DFT results

added nitrogen atom in amorphous Ta4N, averaged over cells, highest saddle of the easiest percolating path | r2SCAN (remark: a learned potential made the glass) | distance from N to the nearest host atom 1.99 Å | coordination number of N 4.7